Calculated properties

| Formula | System | Functional | Remark | Result |
|---|---|---|---|---|
| amorphous Si<sub>0.74</sub>B<sub>0.21</sub>Zr<sub>0.05</sub>O<sub>x</sub> | - | r2SCAN with HSE06's shift | a learned potential made the glass | n(633 nm) 1.495 |
| amorphous AlN | Zn on Al's site | HSE06 | this method missed its lab check in oxides; a learned potential made the glass; only 3 of 6 sites gave a value | standard deviation of the vertical 0 → -1 trap level above the valence band edge, taken over sites 0.30 eV |
| amorphous Al54B25Si16Sr5 oxide | - | r2SCAN+rVV10 | a learned potential made the glass | Cahill-Watson-Pohl minimum thermal conductivity at T = 300 K 1.2 W/(m K); glass-limit thermal conductivity from Cahill's formula for T ≫ Θ<sub>D</sub> 1.4 W/(m K); longitudinal sound velocity 6.45 km/s; transverse acoustic velocity 3.61 km/s |
| amorphous scandium-oxygen (40 at.% Sc and 60 at.% O) | F replacing O, avg. over sites, E<sub>F</sub> = 0 at the VBM, F<sub>2</sub> and O<sub>2</sub> molecule references | r2SCAN | the same calculation in HSE06 failed its lab check; a learned potential made the glass | formation energy for q = +1 -2.92 eV; formation energy for q = 0 0.99 eV; formation energy for q = -1 5.07 eV |
| amorphous Hf<sub>0.57</sub>Al<sub>0.43</sub>O<sub>x</sub> | - | r2SCAN+rVV10 | a learned potential made the glass | vibrational specific heat (harmonic, T = 100 K) 0.128 J/g·K; vibrational specific heat (harmonic, T = 150 K) 0.202 J/g·K; vibrational specific heat (harmonic, T = 200 K) 0.264 J/g·K; vibrational specific heat (harmonic, T = 250 K) 0.312 J/g·K; vibrational specific heat (harmonic, T = 300 K) 0.349 J/g·K; vibrational specific heat (harmonic, T = 400 K) 0.398 J/g·K |
| amorphous Na2Si2O5 | Sb on Si's site, mean over sites | HSE06 | this method failed its lab check; a learned potential made the glass; HSE06 spreads holes too much in silica | (+/0) level relative to the valence band maximum 2.54 eV; (+/0) level's depth below the conduction band minimum 2.68 eV; (0/-) level relative to the valence band maximum 2.26 eV; (0/-) level's depth below the conduction band minimum 2.95 eV; (+/-) level relative to the valence band maximum 2.40 eV; (+/-) level's depth below the conduction band minimum 2.81 eV |
| amorphous La58Hf42 oxynitride with 30% N | - | r2SCAN+rVV10 | a learned potential made the glass | Cahill-Watson-Pohl minimum thermal conductivity at T = 300 K 0.73 W/(m K); glass-limit thermal conductivity from Cahill's formula for T ≫ Θ<sub>D</sub> 0.78 W/(m K); longitudinal sound velocity 4.44 km/s; transverse acoustic velocity 2.25 km/s |
| amorphous Zn<sub>0.46</sub>Ga<sub>0.32</sub>Sn<sub>0.22</sub>O<sub>x</sub> | - | r2SCAN+rVV10 | a learned potential made the glass; this method failed its lab check; its conductivities tend to be low | thermal conductivity (Allen-Feldman, 300 K) 0.824 W/(m K); thermal diffusivity (300 K) 0.312 mm²/s |
| amorphous germanium-tellurium-selenium (50 at.% Ge, 20 at.% Te and 30 at.% Se) | - | r2SCAN with HSE06's shift | a learned potential made the glass | n(1550 nm) 4.083 |
| amorphous Si<sub>0.53</sub>Na<sub>0.26</sub>Zr<sub>0.12</sub>Ti<sub>0.09</sub>O<sub>x</sub> | - | r2SCAN+rVV10 | a learned potential made the glass | average Born dynamical charge of sodium 1.11 e; average Born dynamical charge of oxygen -1.79 e; average Born dynamical charge of silicon 3.25 e; average Born dynamical charge of titanium 3.88 e; average Born dynamical charge of zirconium 4.45 e |
| amorphous Bi<sub>0.55</sub>Zr<sub>0.23</sub>Ta<sub>0.22</sub>O<sub>x</sub> | - | r2SCAN+rVV10 | a learned potential made the glass | electronic dielectric constant ε<sub>el</sub> 4.89; total static dielectric constant 27.9 |
| amorphous TiPbO<sub>x</sub> (Ti:Pb = 80:20) | - | r2SCAN+rVV10 | a learned potential made the glass | dens. 5.07 g cm⁻³ |